Crystal & Space group & Case & Functional & Remark & Result \\
\hline
amorphous HfO2 on monolayer WSe2 & - & Se vacancy (charge 0; 1.6 Å into the monolayer WSe2 from the interface; nearest its centre are W at 2.4 Å, W at 2.4 Å and W at 2.5 Å) in a stack & PBEsol on HSE06+D3(BJ) geometries & atoms' shifts narrowly missed their lab check; one small model of the interface & defect-induced initial-state Se 3d core-level shift for one atom 3.5 Å from the defect center -0.09 eV; defect-induced initial-state O 1s core-level shift for one atom 3.5 Å from the defect center -0.02 eV; defect-induced initial-state Hf 4f core-level shift for one atom 3.8 Å from the defect center -0.04 eV; defect-induced initial-state W 4f binding-energy shift averaged over 2 atoms 4.1 Å from the defect center 0.04 eV; defect-induced initial-state W 4f core-level shift for one atom 4.2 Å from the defect center 0.03 eV; defect-induced initial-state O 1s core-level shift for one atom 4.2 Å from the defect center 0.00 eV \\
amorphous Ga-Zn oxide (Ga:Zn = 2:1) & - & Zn atom (bonded to 4 O; 3.59 Å from the defect) at interstitial H (charge +1; as a hydroxyl; nearest metals Ga at 2.3 Å, Zn at 2.6 Å, Zn at 2.6 Å, Ga at 3.0 Å and Zn at 3.3 Å) & DFT (r2SCAN) & such values missed their lab check; a learned potential made the glass & C_Q(⁶⁷Zn) -29.8 MHz; η (EFG) 0.25 \\
orthorhombic lead zirconium oxide & - & substitutional vanadium on the Pb site, 4h Wyckoff site, 8 O neighbours, mean distance 2.73 Å & hybrid DFT (HSE06) & - & r$_{min}$(V–O), charge state q = +3 1.56 angstrom; off-center displacement of V (charge state +3) 1.03 angstrom; r$_{min}$(V–O), charge state q = +1 1.94 angstrom; off-center displacement of V (charge state +1) 0.53 angstrom; r$_{min}$(V–O), charge state q = 0 2.07 angstrom; off-center displacement of V (charge state 0) 0.59 angstrom \\
the gas-phase abstraction Ru(acac)3 + OH → Ru(CH3C(O)CHC(CH2)O)(acac)2 + H2O & - & acac: acetylacetonate & PW6B95-D3(BJ)//ωB97X-D3(BJ) & the same calculation in ωB97M-V missed its lab check on transition metals' reaction enthalpies & heat of reaction ΔH at 298 K -107.3 kJ mol⁻¹ \\
gas-phase formation of GaH$_3$ and SiH$_3$F from GaH$_2$F and SiH$_4$ via ligand exchange & - & - & transition-state theory with Eckart tunneling on ωB97M-V//ωB97X-D3(BJ) & not checked against measurements & log10 of the bimolecular rate constant in cm³/(molecule·s) at 100 °C (high-pressure limit) -16.4; log10 of the bimolecular rate constant in cm³/(molecule·s) at 200 °C (high-pressure limit) -15.6; log10 of the bimolecular rate constant in cm³/(molecule·s) at 300 °C (high-pressure limit) -15.0; log10 of the bimolecular rate constant in cm³/(molecule·s) at 400 °C (high-pressure limit) -14.6 \\
HfO$_2$ (polar orthorhombic Pca2₁) doped with Nd on 6.25% of the cation sublattice and charge-balanced by vacancies on 1.56% of O sites & - & Hf$_{30}$Nd$_2$O$_{63}$ SQS supercell, one configuration, matched to the polar phase's (001) plane at -2% biaxial strain, own lowest-energy orientation & r2SCAN+rVV10 & not checked against measurements & shortest pseudocubic lattice parameter 4.940 angstrom; intermediate edge length of the pseudocubic cell 5.153 angstrom; longest pseudocubic lattice parameter 5.278 angstrom \\
fluorinated (-111) surface of monoclinic HfO$_2$ with 18.3 F atoms per nm² & - & reaction HfBr2* + 2 F* → Hf vacancy + HfF2Br2(g) at a top Hf atom (originally bonded to 6 F; already out on the surface, 6.3 Å from its lattice site), rebuilt surface, 1.31 nm² simulation cell & ωB97M-V//r2SCAN+rVV10 & not checked against measurements; the surface has many rebuilt forms, and lower ones may exist; the surface is metastable, as it has a lower form & energy change on desorption of the etch product 2.74 eV \\
amorphous phase of In-Ga-Zn-O with 10:1:1 cation stoichiometry & - & O atom (bonded to 2 In and 1 Ga at 1.87 to 2.02 Å), quenched sample no. 5, free of defects & LAK on r2SCAN geometries & such values missed their lab check; a learned potential made the glass & ¹⁷O quadrupolar coupling constant C_Q 4.67 MHz \\
aqueous oxidation of the Si-Si bond of Si(OH)-Si at a corner of a ten-atom cage cut from silicon and capped with H, as on a (111) face (a cluster model of silicon) by H2SO5 & - & nonconcerted oxidation, 3 additional explicit H₂O, 1 M preformed etchant complex & r2SCAN-D4/SMD//B3LYP-D4 & this method missed its lab check; the change with temperature is unreliable & common logarithm of the transition-state theory (TST) rate per bond per second with 1 molar pre-associated etchant at 80 °C 0.6; common logarithm of the transition-state theory (TST) rate per bond per second with 1 molar pre-associated etchant at 130 °C 0.9 \\
OsAl intermetallic & Pm-3m & isolated 2.97 nm thick (110) slab, number of atomic layers: 14, T: 300 K, transport axis: [1-10] & DFT (r2SCAN) & not checked against measurements & Sharvin conductance per width G$_{Sh}$/W at a Fermi-level offset of -0.2 eV 39.2 G₀/nm; Sharvin conductance per width G$_{Sh}$/W at a Fermi-level offset of -0.1 eV 38.1 G₀/nm; Sharvin conductance per width G$_{Sh}$/W at a Fermi-level offset of +0.1 eV 36.1 G₀/nm; Sharvin conductance per width G$_{Sh}$/W at a Fermi-level offset of +0.2 eV 33.9 G₀/nm \\
hydroxylated anatase TiO2(001), with 4.7 terminal OH per nm² & - & surface Ti atom (bonded to 6 O; 1.5 Å below the adsorbate-free surface's top heavy atom) beside intact adsorbed Si(nPr)Cl3, coverage 0.78 per nm² & HSE06 ΔSCF on r2SCAN+rVV10 geometries & its lab check passed, but had no case like this; the real surface's full reconstruction is left out; its calibration, in a metal, may not carry over; less sure, as electrons probably drifted into a level that the hole pulls down; less sure for a transition metal in a compound & E$_B$(Ti 2p3/2) (adsorbate-free surface E$_{vac}$ = 0, calibrated to one experimental line) 463.63 eV \\
intermediate in the gas-phase formation of HfH$_3$(CH$_3$O) and BH$_2$OCH$_3$ from HfH$_2$(CH$_3$O)$_2$ and BH$_3$ via ligand exchange & - & 2S+1 = 1, both reactant-side and product-side bonds present & ωB97X-D3(BJ) & - & r(B–O) for the bond made in the reaction 1.51 angstrom; B-O MBO (bond formed on reaction) 0.79 \\
perovskite SrZrO3 with 1 Ga for Zr and 1 F for O in 8 formula units & - & lowest arrangement found, stress-free, space group P1, pseudocubic axes a ≤ b ≤ c, single domain at 0 K and fixed strain & r2SCAN+rVV10 with PBEsol's Born charges and ε∞ & this method missed its lab check; the cell is polar, so this may be a frozen ferroelectric's response & lowest eigenvalue of ε(0) 26.8; principal static dielectric constant ε$_2$ (ε$_1$ ≤ ε$_2$ ≤ ε$_3$) 29.1; largest principal static dielectric constant 37.5 \\
the aqueous cleavage of the Ge-Si bond of Ge(OH)-Si at a corner of a ten-atom cage cut from silicon and capped with H, as on a (111) face, with Si elsewhere (a cluster model of SiGe) by F⁻ & - & 3 further explicit waters, etchant at 1 mol/L, direct path with no adduct & ωB97M-V/SMD//B3LYP-D4 & this method missed its lab check & relative electronic energy of the pre-reactive complex (separated reactants set to zero) -44.0 kJ mol⁻¹; electronic energy of the transition state with respect to the isolated reactants, Ge-F bond forming while Ge-Si breaks with a single H transfer 99.5 kJ mol⁻¹; electronic energy ΔE of the product complex referenced to the free reactants -25.3 kJ mol⁻¹ \\
hydroxylated α-Al$_2$O$_3$ (0001) with a bridging OH density of 15.3 nm⁻² & - & reaction O-H* + SiMe(OMe)3 → O-SiMe(OMe)2* + MeOH (first ligand exchange), in-plane supercell area of 1.37 nm² & r2SCAN+rVV10 & not checked against measurements & reactant adsorption energy (negative if bound) -0.87 eV; E$_{rxn}$ (non-interacting reactants to non-interacting products) -0.37 eV; ΔE$_{rxn}$ (separated reactants → separated products, best site found) -0.54 eV; ΔE (separated reactants → adsorbed products, before desorption) -1.05 eV; energy change on desorption of the product molecule (adsorbed → gas) 0.68 eV \\
bare Ru(10-10) following chlorine adsorption, 4.4 × 10¹⁴ cm⁻² Cl added & - & surface area of 0.92 nm² per cell & r2SCAN+rVV10 & its electronic state is in doubt; r2SCAN+rVV10's magnetism here may be an artefact & number of broken back bonds per cell 0 \\
amorphous In-Ga oxide (In:Ga = 1:1) & - & O atom (bonded to 1 In and 2 Ga at 1.85 to 2.19 Å), defect-free, quenched sample 8 & r2SCAN with semicore states & such values missed their lab check; a learned potential made the glass & ¹⁷O quadrupolar coupling constant C_Q 2.96 MHz \\
aqueous oxidation of the Si-Si bond of SiH3-SiH3 (a cluster model of silicon) by H2O2 with H3O⁺ & - & one-step oxidation mechanism, with 3 additional explicit waters, etchant as a preformed complex at 1 M & ωB97M-V/SMD//B3LYP-D4 & this method missed its lab check & common logarithm of the transition-state theory (TST) rate per bond per second with 1 molar pre-associated etchant at 25 °C -10.4 \\
4H-silicon carbide & P6$_3$mc & C$_{\mathrm{Si}}$–V$_{\mathrm{Si}}$, 4H polytype, charge -2, Cs symmetry, local vibrational mode: the 3rd highest of 4 found about its light atoms, mainly a stretch of C-C, in a phonon gap & DFT (r2SCAN) & the ground state's spin is unsure; further local modes may be missing & fractional contribution to the mode kinetic energy from one C neighbor 1.69 Å from the defect's C 0.48; mode kinetic energy fraction on the defect C 0.14; fractional contribution to the mode kinetic energy from one C neighbor 1.67 Å from the defect's C 0.09; fractional contribution to the mode kinetic energy from one C neighbor 1.71 Å from the defect's C 0.04 \\
clean Pd(111) & - & C atom (in C2H5; bonded to 2 H and C, and to Pd of the surface; one of 2 alike) of reacted GaEt3 (split into C2H5Ga (on Pd) and 2 × C2H5 (on Pd)), adsorbed at an areal density of 0.95/nm² & r2SCAN ΔSCF on r2SCAN+rVV10 geometries & its lab check passed, but had no case like this; other products may be lower & C 1s core-level binding energy relative to E$_F$ (calibrated against one experimental peak) 283.17 eV \\
Ir(hfac)(CO)2 adsorbed on Ir(211) precovered with 2.2 Si per nm² & - & 1.82 nm² cell, hfac: hexafluoroacetylacetonate & rev-vdW-DF2 & - & sum of net atomic Bader charges over the adsorbate -1.38 e; work function change upon adsorption, ΔΦ 0.15 eV; largest harmonic frequency of the adsorbed species 3070 cm⁻¹ \\
reactant complex of the gas-phase protolysis Co(acac)2 + CH3OH → Co(CH3O)(acac) + Hacac & - & quartet; Hacac: acetylacetone (enol), acac: acetylacetonate & ωB97X-D3(BJ) & - & distance between the Co and O atoms whose bond is broken in the reaction 1.99 angstrom; MBO(Co–O) for the bond broken during the reaction 0.88; distance between the H and O atoms whose bond is broken in the reaction 0.97 angstrom; MBO(H–O) for the bond broken during the reaction 0.94; r(Co–O) for the bond made in the reaction 2.42 angstrom; Co-O MBO (bond formed on reaction) 0.17 \\
magnesia & - & F$_{\mathrm{O}}$–Li$_{\mathrm{Mg}}$, charge 0, atom: O with 1 Li at 2.00 Å and 5 Mg at 2.04 to 2.08 Å, 2.0 Å from the defect & PBEsol ΔSCF on r2SCAN geometries & such values missed their lab check & O 1s core-level binding energy shift from the defect-free crystal -0.31 eV \\
β-Si$_3$N$_4$(0001) with mixed NH$_2$ (6.0 per nm²) and NH (6.0 per nm²) termination & - & reaction N-H* + SiHCl3 → N-SiHCl2* + HCl (first ligand exchange), A = 1.50 nm² per surface cell & ωB97M-V//r2SCAN+rVV10 with a CCSD(T) cluster correction & r2SCAN+rVV10 missed its lab check on barriers; a lower path may exist & activation energy with respect to the adsorbed reactant 0.60 eV; apparent barrier referenced to separated reactants -0.09 eV; reverse barrier from the adsorbed products 0.67 eV; ΔE‡_overall, largest rise from any state to a subsequent one, desorption step included 0.60 eV \\